Calculated properties

Q: What does PBE0-D3(BJ)/SMD//B3LYP-D4 give for hydrolysis of Si(OH)F<sub>2</sub>–OSi(OH)<sub>3</sub> (a cluster mimicking SiO<sub>2</sub>) at the Si–O bond promoted by H<sub>3</sub>PO<sub>4</sub>(aq) (associative alternative to the lowest reaction path identified, at 1 M etchant with 3 more explicit waters) (remark: this method missed its lab check)?
A: The Gibbs energy barrier at 25 °C (largest rise from the reactants or any minimum reached first) is 63.3 kJ/mol.

Q: What does r2SCAN give for Pnma Rh2Si(010) with a flat, clean surface (surface cell area 80 Å²) (remark: not checked against measurements)?
A: The fraction of reflected electrons that keep their in-plane wavevector is 1 and the fraction of electrons reflected into another band is 0.33.

Q: What does RPBE//rev-vdW-DF2 give for the bond scission of adsorbed CH<sub>3</sub>N(CH<sub>2</sub>)NH<sub>2</sub> that gives CH<sub>3</sub>N(CH)NH<sub>2</sub>* and H* on ruthenium (0001)?
A: The activation barrier from the adsorbed reactant is 0.57 eV.

Task: estimate the ωB97M-V//r2SCAN+rVV10 result for (dimethylamino)dimethyl(octyl)silane adsorbed on methylated amorphous SiO2 (a model of SiOCH), with 2.8 Si-CH3 and 1.4 OH per nm² (2.90 nm² cell) (remark: not checked against measurements; one patch of a glass that a learned potential made; the slab may have a lower form).
Answer: molecular adsorption energy (negative if bound) -1.16 eV

Task: estimate the scalar-relativistic MP2 result for a pair of neutral V and In atoms in vacuum (energies in the center-of-mass system, collision at zero impact parameter, lowest state found) (remark: not checked against measurements).
Answer: distance of closest approach (at 3000 eV) 0.4226 Å

Q: What does PBEsol (partly with r2SCAN force constants) + T-matrix and Boltzmann transport give for a substitutional boron impurity at the silicon site (BSi) in β-N<sub>4</sub>Si<sub>3</sub> (-1 charge state, 1 × 10²⁰ defects per cm³, excluding scattering by free carriers, isotropic average) (remark: the same calculation in r2SCAN missed its lab check on dopants that give free carriers; the defect's scattering is probably a little low; this method makes the pure crystal's conductivity far too high; a defect's relative effect may be much too large)?
A: The reduction of the lattice thermal conductivity at 300 K is 16 %.

Task: estimate the r2SCAN result for an In atom (with a share of the trapped electrons; neighbours O at 2.11, 2.12, 2.19 and 2.36 Å; nearest metal In at 3.07 Å; 1.75 Å from the defect) at an O vacancy (charge 0; the missing O was bonded to 3 In and 1 Ga; nearest metals In at 1.8 Å, In at 2.0 Å, In at 2.2 Å, Ga at 2.4 Å and Ga at 3.3 Å) in glassy InGaZnO<sub>4</sub> (remark: such values missed their lab check, which had only other elements; a learned potential made the glass).
Answer: quadrupole coupling C_Q of ¹¹⁵In -144 MHz and field-gradient asymmetry η 0.20

Q: What does HSE06 give for P42/nmc tetragonal HfO<sub>2</sub>, Ca on 6.25% of cation sites, compensating O vacancies on 3.12% of O sites (zero stress, one Hf<sub>30</sub>Ca<sub>2</sub>O<sub>62</sub> special quasirandom structure (SQS)) (remark: not checked against measurements; the tetragonal cell is distorted, and is tetragonal only on average)?
A: The shortest edge of the pseudocubic cell is 5.100 Å, the middle edge of the pseudocubic cell is 5.103 Å and the longest edge of the pseudocubic cell is 5.148 Å.

Task: estimate the RPBE//rev-vdW-DF2 result for SiCl<sub>3</sub>I* → SiCl<sub>3</sub>* + I* on Co/Si-terminated CoSi(100) (remark: not checked against measurements).
Answer: reaction energy (each species adsorbed separately) -1.32 eV

Q: What does r2SCAN + transition-state theory with r2SCAN vibrations give for a rhenium vacancy (VRe) in Al-Re compound Al<sub>6</sub>Re (#63) (remark: this method missed its lab check on diffusion in compounds; a lower path may exist; may not be converged with the cell's size)?
A: The log10 of the defect's own diffusion coefficient in cm²/s at 300 °C (along c) is -36.9.

Q: What does HSE06 (partly with r2SCAN force constants) + T-matrix and Boltzmann transport give for a substitutional niobium impurity at the silicon site (NbSi) in 3C-CSi (1×10²⁰ cm⁻³ of defects in the +1 charge state, neglecting phonon-carrier scattering) (remark: the same calculation in r2SCAN missed its lab check on dopants that give free carriers; the defect's scattering is probably a little low; from a small supercell, whose images affect the defect strongly)?
A: The mean phonon-defect scattering rate (2 THz) is 0.70 ns⁻¹, the mean phonon-defect scattering rate (3 THz) is 5.7 ns⁻¹, the mean phonon-defect scattering rate (4 THz) is 47 ns⁻¹, the mean phonon-defect scattering rate (6 THz) is 280 ns⁻¹, the mean phonon-defect scattering rate (8 THz) is 100 ns⁻¹ and the mean phonon-defect scattering rate (12 THz) is 67 ns⁻¹.

Task: estimate the binary-encounter-Bethe (BEB) theory on Hartree-Fock orbitals with an ωB97M-V threshold result for gaseous InH (name: indium monohydride) (remark: not checked against measurements).
Answer: total electron-impact ionization cross section at 10 eV 0.666 Å², total electron-impact ionization cross section at 12 eV 1.28 Å², total electron-impact ionization cross section at 15 eV 2.20 Å², total electron-impact ionization cross section at 20 eV 3.35 Å², total electron-impact ionization cross section at 30 eV 4.46 Å² and total electron-impact ionization cross section at 50 eV 5.22 Å²

Task: estimate the r2SCAN result for P substituting for Al at the Σ3 (112)[1-10] symmetric tilt grain boundary in CsCl-type NiAl (2.49 solute atoms per nm²).
Answer: shortest P-Ni distance 2.24 Å, shortest P-Al distance 2.61 Å and expansion normal to the boundary, relative to the clean one -0.04 Å

Task: estimate the CCSD(T)//ωB97X-D3(BJ) result for dissociative electron capture by Au(CO) in the gas phase to form Au⁻ and CO (remark: not checked against measurements).
Answer: thermochemical threshold energy at 0 K -1.74 eV

Q: What does PBEsol give for polar orthorhombic (Pca21) HfO2 with Lu on 6.25% of the cation sites and Nb on 6.25% of the cation sites (stress-free, one quasi-random Hf28Lu2Nb2O64 cell, uniform polarization reversal with oxygen crossing the cation planes, through Pbcm) (remark: not checked against measurements)?
A: The switching barrier is 160.8 meV per formula unit, the energy of the reversed state relative to the start, with the dopants left in place is 0.8 meV per formula unit and the spontaneous polarization (half the charge switched along c) is 67.4 μC/cm².

Task: estimate the harmonic transition-state theory on optB88-vdW//rev-vdW-DF2 result for the reaction AlH2(Cp)* → AlH(Cp)* + H* on Al-terminated γ-TiAl(110) (remark: the same calculation in rev-vdW-DF2 missed its lab check on barriers; the saddle has no imaginary mode on a rigid slab; the path may not begin at the reactant's pose).
Answer: log10 of the backward rate constant in s⁻¹ (300 °C, per site at unit coverages) 8.2 and log10 of the reaction probability per collision from the gas (300 °C) 0.0